perovskite-type BaTiO3 in which yttrium replaces 6 of the barium atoms and aluminum replaces 6 of the titanium atoms in 8 formula units, one quasi-random cell, stress-free by PBEsol (remark: not checked against measurements) -> energy of formation from the perovskites, 0.25 BaTiO3 + 0.75 YAlO3 307.1 meV per formula unit